Sc<sub>4</sub>AsS<sub>4</sub> (I4/m, #87) by r2SCAN meta-GGA -> mean Sc Bader volume 10.5 Å^3, mean As Bader volume 33.0 Å^3, mean S Bader volume 26.7 Å^3